First-principles data

Crystal, System, Theory, Remark, "Lowest segregation energy, referenced to a substitutional site in bulk RuAl (negative values favour segregation) [eV]"
Mg substituting for Al at the Σ5 (310)[001] symmetric tilt grain boundary in RuAl with the CsCl structure, area per solute atom of 0.84 nm², GGA-PBEsol, not checked against measurements, -1.05